DFT results

crystal & symmetry & system & functional & remark & result \\
\hline
YPdNiIn & F-43m & (110) surface, 4.6 Å film & MACE-MPA-0 (machine-learned potential) & - & surface energy per unit area 0.8 J m⁻² \\
AgAuMn(100) surface & I4mm, tetragonal & thickness t = 5.0 Å & HSEsol & doubtful: it includes the strain energy of another functional's geometry & surface energy per unit area 1.4 J m⁻² \\
C₂TaZr₂ & C2/c, monoclinic & neutral vacancy on the zirconium sublattice (site 2 of 2), 30-atom cell, chemical potentials of the pure elements & DFT (r2SCAN) & - & formation energy E_f 5.4 eV \\
chalcopyrite Sb₂SiZn(110) surface & - & thickness t = 6.4 Å & r2SCAN+D4 & doubtful & electron work function 4.9 eV \\
Si₃Ti₅ & P6₃/mcm, hexagonal & substitutional carbon impurity at the silicon site, doped with 8.33% carbon & DFT-PBEsol & - & density of states within about 0.4 eV of the Fermi energy 0.704 states/eV per atom \\
B₂Ga₃P₃Sb₂(11-20) surface & R3m, rhombohedral & thickness t = 7.5 Å & DFT-PBEsol & - & calculated Eg^dir 0.839 eV \\
Ti2RuAu & P4/mmm & - & HSE12s+SOC & - & density of states within about 0.2 eV of the Fermi energy 0.705 states/eV per atom; mean Fermi velocity ⟨vF⟩ 3.957 10⁵ m/s \\
Al₃Ga₂Zn₂ & C2/m, monoclinic & - & DFT (LDA) & - & density of states within about 0.2 eV of the Fermi energy 0.374 states/eV per atom \\
Mo₃S₄Te₄V & Pm, monoclinic & substitutional iodine impurity at the tellurium site (site 3 of 4), 1 of 8 replaced & r2SCAN+D3(BJ) & - & density of states within about 0.4 eV of the Fermi energy 0.403 states/eV per atom \\
ordered YMo₀.₅W₀.₅As₃ & Pm, monoclinic & - & DFT-PBEsol & - & heat of formation -0.1 eV per atom \\
AlCoCu₂(010) surface & C2/m, monoclinic & thickness t = 5.4 Å & DFT (r2SCAN) & - & electron work function 4.2 eV \\
Al₂CuO₄ & I4₁/amd, tetragonal & substitutional iron impurity at the aluminum site, 1 of 8 replaced & DFT (r2SCAN) & doubtful: it includes the strain energy of another functional's geometry & energy of substitution 4.2 eV \\